First-principles data

PdAu3In3Sn3 (P3m1), (11-20) slab, film thickness 8.9 Å
functional: DFT-PBEsol
surface energy per unit area: 0.80 J/m^2

CuZrP2 (P4/nmm), (100) surface, 7.1 Å film
functional: MS-B86bl
remark: doubtful: it includes the strain energy of another functional's geometry
surface energy per unit area: 1.32 J/m^2

NbNi4P2 (P42/mnm), (001) surface, 8.8 Å film
functional: DFT (r2SCAN)
surface energy per unit area: 2.21 J/m^2

Ti8Al (I4/mmm), (0 0 1) slab, film thickness 7.9 Å
functional: hybrid DFT (HSE06)
remark: doubtful: it includes the strain energy of another functional's geometry
surface energy per unit area: 1.87 J/m^2

IrCuAl2 (Cmme), (1 1 0) slab, film thickness 8.6 Å
functional: DFT (r2SCAN)
surface energy per unit area: 1.77 J/m^2

YRh2GaSi (P4/nmm), (1 0 0) slab, film thickness 4.1 Å
functional: HISS
remark: doubtful: it includes the strain energy of another functional's geometry
surface energy per unit area: 1.64 J/m^2

La2AlSi (P21/m), (0 1 0) slab, film thickness 12.2 Å
functional: HISS
remark: doubtful: it includes the strain energy of another functional's geometry
surface energy per unit area: 1.05 J/m^2

CaMgGa3 (I-4m2), (1 0 0) slab, film thickness 6.3 Å
functional: DFT-PBEsol
remark: doubtful: the cells may differ in a second way, such as a distortion that only some of them made, so their differences needn't come from the stated change
surface energy per unit area: 1.02 J/m^2

Rb2GeClBr3 (Immm), (1 0 0) slab, film thickness 12.9 Å
functional: rMS-RPBEl
remark: doubtful: it includes the strain energy of another functional's geometry
surface energy per unit area: 0.11 J/m^2

AuSn2Bi (R-3m), (11-20) surface, 4.2 Å film
functional: DFT-PBEsol
surface energy per unit area: 0.47 J/m^2

D019 trititanium aluminide, (10-11) slab, film thickness 10.1 Å
functional: DFT (r2SCAN)
surface energy per unit area: 2.26 J/m^2

TiCuAl (P-6m2), (11-20) slab, film thickness 4.2 Å
functional: EAM (force field)
surface energy per unit area: 1.22 J/m^2

Mo5Pt4 (I4/mmm), (1 1 0) slab, film thickness 5.9 Å
functional: r2SCAN+SOC
remark: doubtful: it includes the strain energy of another functional's geometry
surface energy per unit area: 2.28 J/m^2

Ta5Ru3 (P4/mmm), (1 1 0) slab, film thickness 6.7 Å
functional: MACE-MPA-0 (machine-learned potential)
surface energy per unit area: 2.31 J/m^2

Ti5CrRh4 (P4/mmm), (110) surface, 8.4 Å film
functional: MACE-MPA-0 (machine-learned potential)
surface energy per unit area: 1.89 J/m^2

BiGaO3 (P21/c), (0 0 1) slab, film thickness 11.3 Å
functional: vdW-DF-C09
remark: doubtful: it includes the strain energy of another functional's geometry
surface energy per unit area: 0.63 J/m^2